DFT results

| Crystal | Symmetry | Method | Formation energy per atom [eV/atom] |
|---|---|---|---|
| ScTa5 | P-62m | PET-MAD-S 1.6 (machine-learned potential) | 0.24 |